{"compound": "wurtzite AlN", "system": "Hf–Zr defect pair (HfAl–ZrAl), charge 0, spin 1, about Cs symmetry, nucleus: Al with 4 N at 1.85 to 1.89 Å, 3.23 Å from the atom with the most spin, mean of 2 alike", "method": "PBEsol on HSE06 geometries", "remark": "the ground state is unsure; the isotropic part lacks core polarization", "isotropic hyperfine parameter a for ²⁷Al [MHz]": 11.7, "²⁷Al anisotropic hyperfine constant b (A∥ = a + 2b) [MHz]": 0.75}
{"compound": "theta-Al2O3", "space_group": "C2/m, No. 12", "system": "Hf on the Al site (HfAl), charge 0, spin 1/2, on the Al site with 6 O at a mean 1.93 Å, about Cs symmetry, nucleus: Al with 4 O at 1.76 to 1.79 Å, 3.0 Å from the atom with the most spin, mean of 2 alike", "method": "HSE", "remark": "the isotropic part lacks core polarization", "isotropic hyperfine parameter a for ²⁷Al [MHz]": 12.2, "²⁷Al anisotropic hyperfine constant b (A∥ = a + 2b) [MHz]": 5.57}